{"formula": "a free-standing (101) film of 8 cation layers cut from monoclinic (P21/c) Hf0.5Zr0.5O2", "case": "Hf and Zr in alternate planes, with 3 H2O taken up on each face per 41 Å² cell", "xc": "r2SCAN+rVV10", "remark": "not checked against measurements", "surface stress f along the 5.21 Å cell axis (f > 0 for tension) [N/m]": 1.23, "τ_⊥ (surface stress normal to the 5.21 Å cell edge, tension positive) [N/m]": -1.14, "magnitude of the surface shear stress along the 5.21 Å cell edge [N/m]": 0.02}